First-principles data

DFT-r2SCAN predicts that an In atom (bonded to 6 O at 2.09 to 2.47 Å) in amorphous InGaZnO4 of low density (5.53 g/cm³) (defect-free, quenched sample 2) (remark: such values missed their lab check, which had only other elements; a learned potential made the glass) has a ¹¹⁵In quadrupolar coupling constant C_Q of 231 MHz and a quadrupole asymmetry parameter η of 0.81.